{"compound": "tetragonal Y₃Ge₂(100) surface", "space_group": "P4/mbm", "system": "thickness t = 3.8 Å", "method": "r²SCAN", "surface energy γ [J m-2]": 1.45}
{"compound": "tetragonal cadmium diarsenide (CdAs₂)", "space_group": "I4₁22", "system": "substitutional W on the Cd site (WCd), site fraction 1/8", "method": "r2SCAN+rVV10", "substitutional energy [eV]": 3.73}
{"compound": "orthorhombic Nb₅SeO", "space_group": "Cmmm", "method": "rVV10", "volume [A^3/atom]": 18.5}
{"compound": "Cu14ZnIn", "space_group": "P4/mmm", "system": "neutral Cu vacancy (site 1 of 5), 32-atom cell, from the pure elements", "method": "GAM", "remark": "doubtful: it includes the strain energy of another functional's geometry", "defect formation energy [eV]": 1.44}